Q: What does HSE give for Pd_{Hf} in amorphous HfO2 (remark: this method failed its lab check; a learned potential made the glass)?
A: The standard deviation of the (-2/-4) charge transition level above the VBM across sites is 0.36 eV.

Q: What does HSE give for Co_{Si} in amorphous Si3N4 (remark: this method failed its lab check in oxides; a learned potential made the glass)?
A: The standard deviation of the (0/-1) charge transition level above the VBM across sites is 0.12 eV, the standard deviation of the (-1/-2) charge transition level above the VBM across sites is 0.35 eV and the standard deviation of the (-2/-3) charge transition level above the VBM across sites is 0.44 eV.